Calculated properties

According to LAK on r2SCAN geometries, an O atom (bonded to 2 In and 2 Ga; 2.49 Å from the defect) at an O vacancy holding one H (charge -1; as H on metal; the missing O was bonded to 2 Ga and 1 Zn; nearest metals Ga at 1.7 Å, Ga at 1.9 Å, Zn at 2.4 Å, Ga at 2.6 Å and Ga at 3.7 Å) in amorphous In-Ga-Zn oxide (In:Ga:Zn = 2:1:1) (remark: such values missed their lab check; a learned potential made the glass; the structure isn't a minimum in HSE06; metals trap two of the electrons, and in HSE06 such forms are almost never as stable as charge +1) has a C_Q(¹⁷O) of 1.83 MHz.
According to harmonic transition-state theory on RPBE//rev-vdW-DF2, CH₃C(CH₂)N_ads → CH₂C(CH₂)N_ads + H_ads on silicon-terminated TaSi₂(101̄2) (remark: the surface itself rearranges) has a log10 of the forward rate constant in s⁻¹ at 200 °C of -1.2, a log10 of the forward rate constant in s⁻¹ at 300 °C of 1.2, a log10 of the forward rate constant in s⁻¹ at 400 °C of 2.9 and a log10 of the site-normalized backward rate constant in s⁻¹ at unit coverages, 300 °C of 2.9.
At the transition-state theory on optB88-vdW//r2SCAN+rVV10 level, the reaction [C6H6N]* + Mo(C6H6)2 → [C6H6N]Mo(C6H6)* + C6H6 at a full inhibitor layer of aniline (bound by aniline → C6H6N* + ½ H2; 4.5 per nm²) on clean TiN(100) surface (1.78 nm² supercell, gas pressure 10 Pa) (remark: not checked against measurements; a structure isn't fully relaxed; from a constrained structure, not a true saddle; with estimated vibrations) shows a log10 of the first-order rate constant for reaction of the adsorbed species, in s⁻¹, at 250 °C of -42.7.
At the r2SCAN+rVV10 level, adsorbed AsH₃ on unpassivated Si(100) with a p(2×2) buckled-dimer reconstruction (coverage 0.85 per nm², reacted: split into AsH2 (on Si) and H (on Si), 1 As-H bond opened) (remark: this method missed its lab check; other products may be lower) shows a reactive adsorption energy relative to the gas-phase molecule (negative = exothermic) of -2.23 eV.